Calculated properties

With PET-OMat-S+D3(BJ) (machine-learned potential), we obtain for SbSBr (Pnma) a ΔEf of -0.65 eV atom⁻¹.
With vdW-DF2, we obtain for a sheet of GeSb2Te4 (R3m) (1 layer) (remark: doubtful: it includes the strain energy of another functional's geometry) a ΔEf of 0.04 eV atom⁻¹.